DFT results

compound  symmetry  system  method  remark  surface formation energy [J/m2]
(10$\bar{1}$0) rhombohedral BaNiGa$_2$ surface  R$\bar{3}$m  3.6 Å film  hybrid DFT (HSE06)  doubtful: it includes the strain energy of another functional's geometry  0.97
(001) monoclinic RuSnSe surface  P2$_1$/c  8.8 Å film  DFT (r2SCAN)  -  0.79